First-principles data

Calculations on an O atom (bonded to 1 Ga and 2 Zn; 3.42 Å from the defect) at an O vacancy holding two H (charge +2; as one H on metal and a hydroxyl; the missing O was bonded to 2 Ga and 1 Zn; nearest metals Zn at 1.7 Å, Ga at 1.8 Å, Ga at 3.0 Å, Ga at 3.1 Å and Ga at 3.6 Å) in a-GaZnO (Ga:Zn = 1:1) with DFT (r2SCAN) (remark: such values missed their lab check; a learned potential made the glass; includes a lasting rearrangement of the glass) yield a ¹⁷O quadrupolar coupling constant C_Q of 4.37 MHz and an EFG tensor asymmetry of 0.51. With DFT (r2SCAN), we obtain for an O atom (bonded to 2 Ga and 1 Zn; 3.47 Å from the defect) at an O vacancy holding one H (charge +1; as H on metal; the missing O was bonded to 1 In, 1 Ga and 1 Zn; nearest metals Ga at 1.9 Å, In at 2.1 Å, Zn at 2.2 Å, Ga at 3.5 Å and Zn at 3.6 Å) in amorphous In-Ga-Zn-O (In:Ga:Zn = 1:4:1) (remark: such values missed their lab check; a learned potential made the glass) a ¹⁷O quadrupolar coupling constant C_Q of 5.05 MHz and an EFG tensor asymmetry of 0.35. Calculations on an O atom (bonded to 2 In and 2 Ga; 3.11 Å from the defect) at an O vacancy holding two H (charge 0; as two H on metals; the missing O was bonded to 2 In and 1 Ga; nearest metals Ga at 1.9 Å, Ga at 2.7 Å, In at 2.9 Å, Ga at 3.2 Å and In at 3.3 Å) in a-InGaO (In:Ga = 1:2) with LAK on r2SCAN geometries (remark: such values missed their lab check; a learned potential made the glass) yield a ¹⁷O quadrupolar coupling constant C_Q of 3.04 MHz. Calculations on an O atom (bonded to 3 In and 1 Zn; 3.01 Å from the defect) at interstitial H (charge -1; as a hydroxyl; nearest metals In at 2.6 Å, In at 3.0 Å, In at 3.0 Å, In at 3.3 Å and In at 3.3 Å) in a-InZnO (In:Zn = 5:1) with HSE06 on r2SCAN geometries (remark: such values missed their lab check; a learned potential made the glass; the structure isn't a minimum in HSE06; it may ionize in a larger cell; metals trap two of the electrons, and in HSE06 such forms are almost never as stable as charge +1; includes a lasting rearrangement of the glass) yield a ¹⁷O quadrupolar coupling constant C_Q of 1.45 MHz. Calculations on an O atom (bonded to 2 In, 1 Ga and 1 Zn; 2.66 Å from the defect) at an O vacancy (charge +2; the missing O was bonded to 1 In and 2 Ga; nearest metals In at 2.4 Å, Ga at 2.4 Å, Zn at 2.7 Å, Zn at 2.8 Å and Zn at 3.0 Å) in amorphous In-Ga-Zn-O (In:Ga:Zn = 1:2:1) with LAK on r2SCAN geometries (remark: such values missed their lab check; a learned potential made the glass) yield a ¹⁷O quadrupolar coupling constant C_Q of 2.49 MHz. Calculations on an O atom (bonded to 4 In; 3.92 Å from the defect) at an O vacancy holding one H (charge +1; as H on metal; the missing O was bonded to 1 In and 3 Zn; nearest metals Zn at 2.0 Å, In at 2.2 Å, Zn at 2.3 Å, In at 3.0 Å and Zn at 3.1 Å) in a-InZnO (In:Zn = 1:1) with DFT (r2SCAN) (remark: such values missed their lab check; a learned potential made the glass; includes a lasting rearrangement of the glass) yield a ¹⁷O quadrupolar coupling constant C_Q of -1.98 MHz and an EFG tensor asymmetry of 0.73. Calculations on an O atom (bonded to 1 In and 2 Ga; 3.93 Å from the defect) at an O vacancy (charge +2; the missing O was bonded to 3 Ga; nearest metals Ga at 2.2 Å, Ga at 2.3 Å, Ga at 2.3 Å, Ga at 3.4 Å and In at 3.4 Å) in a-InGaO (In:Ga = 1:5) with LAK on r2SCAN geometries (remark: such values missed their lab check; a learned potential made the glass) yield a ¹⁷O quadrupolar coupling constant C_Q of 4.44 MHz. With DFT (r2SCAN), we obtain for an O atom (bonded to 3 Ga; 2.79 Å from the defect) (the lower in coupling of 2 such) at an O vacancy holding one H (charge +1; as H on metal; the missing O was bonded to 3 Ga; nearest metals Ga at 1.9 Å, Ga at 2.2 Å, Ga at 2.2 Å, Ga at 3.2 Å and Ga at 3.4 Å) in amorphous Ga2O3 (remark: such values missed their lab check; a learned potential made the glass) a ¹⁷O quadrupolar coupling constant C_Q of 4.63 MHz and an EFG tensor asymmetry of 0.58. Calculations on an O atom (bonded to 1 In, 1 Ga and 2 Zn; 3.50 Å from the defect) at an O vacancy with one H 4.0 Å away (charge -1; as H on metal; the missing O was bonded to 1 In, 1 Ga and 1 Zn; the metals nearest to the vacant site are Ga at 1.4 Å, In at 1.7 Å, Zn at 2.2 Å, Zn at 3.3 Å and In at 3.5 Å) in amorphous InGaZnO4 with HSE06 on r2SCAN geometries (remark: such values missed their lab check; a learned potential made the glass; metals trap two of the electrons, and in HSE06 such forms are almost never as stable as charge +1) yield a ¹⁷O quadrupolar coupling constant C_Q of 2.40 MHz. With LAK on r2SCAN geometries, we obtain for an O atom (bonded to 2 In and 1 Ga; 3.80 Å from the defect) at interstitial H (charge -1; as a hydroxyl; nearest metals Ga at 2.5 Å, In at 2.6 Å, In at 2.7 Å, Ga at 2.8 Å and In at 3.5 Å) in a-InGaO (In:Ga = 2:1) (remark: such values missed their lab check; a learned potential made the glass; it may ionize in a larger cell; metals trap two of the electrons, and in HSE06 such forms are almost never as stable as charge +1; the sign means little, as η is near 1) a ¹⁷O quadrupolar coupling constant C_Q of -4.43 MHz. Calculations on an O atom (bonded to 3 In and 1 Zn; 1.79 Å from the defect) at interstitial H (charge +1; as a hydroxyl; nearest metals In at 2.3 Å, In at 2.5 Å, In at 2.6 Å, Zn at 2.7 Å and In at 2.8 Å) in amorphous In-Ga-Zn-O (In:Ga:Zn = 3:2:1) with HSE06 on r2SCAN geometries (remark: such values missed their lab check; a learned potential made the glass) yield a ¹⁷O quadrupolar coupling constant C_Q of 2.90 MHz. Calculations on an O atom (bonded to 1 In and 3 Zn; to 4 Zn without the defect; 2.81 Å from the defect) at an O vacancy holding one H (charge +1; as H on metal; the missing O was bonded to 2 In and 2 Zn; nearest metals Zn at 1.9 Å, In at 2.0 Å, Zn at 2.3 Å, In at 2.4 Å and Zn at 3.3 Å) in a-InZnO (In:Zn = 1:2) with HSE06 on r2SCAN geometries (remark: such values missed their lab check; a learned potential made the glass) yield a ¹⁷O quadrupolar coupling constant C_Q of -2.53 MHz. Calculations on an O atom (bonded to 2 Ga and 2 Zn; 2.62 Å from the defect) at an O vacancy holding one H (charge +1; as H on metal; the missing O was bonded to 1 Ga and 3 Zn; nearest metals Ga at 1.8 Å, Zn at 2.0 Å, Zn at 2.3 Å, Zn at 2.8 Å and Ga at 3.4 Å) in amorphous In-Ga-Zn-O (In:Ga:Zn = 1:3:6) with LAK on r2SCAN geometries (remark: such values missed their lab check; a learned potential made the glass) yield a ¹⁷O quadrupolar coupling constant C_Q of -2.21 MHz. With HSE06 on r2SCAN geometries, we obtain for an O atom (bonded to 2 Ga and 1 Zn; 2.74 Å from the defect) at an O vacancy holding one H (charge +1; as H on metal; the missing O was bonded to 2 Ga and 1 Zn; nearest metals Ga at 1.7 Å, Zn at 2.2 Å, Ga at 2.2 Å, Zn at 2.8 Å and Ga at 3.2 Å) in amorphous In-Ga-Zn-O (In:Ga:Zn = 2:3:1) (remark: such values missed their lab check; a learned potential made the glass; includes a lasting rearrangement of the glass) a ¹⁷O quadrupolar coupling constant C_Q of 4.99 MHz. With LAK on r2SCAN geometries, we obtain for an O atom (bonded to 4 In at 2.15 to 2.28 Å) in a-InZnO (In:Zn = 2:1) (no defects, quench #7) (remark: such values missed their lab check; a learned potential made the glass) a ¹⁷O quadrupolar coupling constant C_Q of 2.18 MHz. Calculations on an O atom (bonded to 2 In, 1 Ga and 1 Zn; 3.68 Å from the defect) at interstitial H (charge -1; as a hydroxyl; nearest metals Ga at 2.4 Å, Ga at 2.6 Å, Ga at 2.6 Å, Zn at 2.7 Å and Zn at 2.8 Å) in amorphous In-Ga-Zn-O (In:Ga:Zn = 1:1:4) with HSE06 on r2SCAN geometries (remark: such values missed their lab check; a learned potential made the glass; it may ionize in a larger cell; metals trap two of the electrons, and in HSE06 such forms are almost never as stable as charge +1; includes a lasting rearrangement of the glass) yield a ¹⁷O quadrupolar coupling constant C_Q of -1.90 MHz.